Simulation summary

crystal, symmetry, functional, partial DOS of La 5d states at E_F per eV and La atom, partial DOS of La 4f states at E_F per eV and La atom, partial DOS of Pd 4d states at E_F per eV and Pd atom, partial DOS of Ga 4s states at E_F per eV and Ga atom, partial DOS of Ga 4p states at E_F per eV and Ga atom
LaPdGa3, I-4m2, r2SCAN, 0.62, 0.077, 0.22, 0.029, 0.26